DFT results

SnZrS2Se2, nanosheet, +1.2% in-plane biaxial strain
functional: PBE
DOS within ~0.2 eV of EF: 0.161 states/eV per atom
elastic strain energy: 2.533 meV per atom
mean normal membrane stress (tension positive): 0.847 N/m

Ta2N [No. 194]
functional: rVV10
DOS within ~0.2 eV of EF: 0.506 states/eV per atom

L12 Nb3Si
functional: r2SCAN
DOS within ~0.2 eV of EF: 0.903 states/eV per atom
mean Fermi speed: 3.123 10⁵ m/s

ReSnSe4 [No. 187]
functional: PBE
DOS within ~0.2 eV of EF: 0.553 states/eV per atom

ScGdTe2 [No. 166], -0.8% strain applied along the [1-100] axis
functional: PBEsol
remark: doubtful
DOS within ~0.2 eV of EF: 1.026 states/eV per atom
spin polarization P close to the Fermi level: -45.36 %

NiPtTi2Si4 [No. 6], -0.5% (010) biaxial strain
functional: WC
DOS within ~0.2 eV of EF: 0.603 states/eV per atom

Nb2Se5 [No. 139], at a pressure of 1 GPa
functional: GFN1-xTB (tight binding)
remark: doubtful: it relaxed to a cell whose proportions differ from the given one's by over 8%
DOS within ~0.2 eV of EF: 0.900 states/eV per atom

VHI [No. 194], at a pressure of 6 GPa
functional: r²SCAN+rVV10
DOS within ~0.2 eV of EF: 0.949 states/eV per atom
spin polarization P close to the Fermi level: 100 %
largest single-site spin moment (m_max): 2.569 μ_B

ZnAgLa [No. 187], -1% strain applied along the [11-20] axis
functional: RPBE
DOS within ~0.2 eV of EF: 0.812 states/eV per atom
elastic strain energy: 0.464 meV per atom
uniaxial tensile stress (negative in compression): -0.557 GPa

Pd4Se [No. 114], +0.5% (001) biaxial strain
functional: LDA (VWN)
DOS within ~0.2 eV of EF: 0.482 states/eV per atom

CuNi2Ga [No. 225]
functional: LDA
DOS within ~0.2 eV of EF: 0.581 states/eV per atom
mean Fermi speed: 4.921 10⁵ m/s

AlB2-type VB2, at a pressure of 16 GPa
functional: r2SCAN
DOS within ~0.2 eV of EF: 0.353 states/eV per atom
mean Fermi speed: 5.456 10⁵ m/s